Simulation summary

PBEsol predicts that the (100) surface of VO₂(B) (space group C2/m) (17.2 Å thick film) has a magnetic moment of 0.33 μB/atom.